First-principles data

non-crystalline Ga-Zn oxide of metal composition Ga:Zn = 1:1, Ga atom (bonded to 4 O; 3.52 Å from the defect) at an O vacancy with one H 2.5 Å away (charge -1; as H on metal; the missing O was bonded to 1 Ga and 2 Zn; the metals nearest to the vacant site are Ga at 1.6 Å, Zn at 1.7 Å, Zn at 2.2 Å, Ga at 2.9 Å and Ga at 3.3 Å) | r²SCAN (remark: such values missed their lab check; a learned potential made the glass; metals trap two of the electrons) | ⁷¹Ga NMR quadrupolar coupling parameter C_Q: 13.6 MHz | quadrupole asymmetry parameter η: 0.41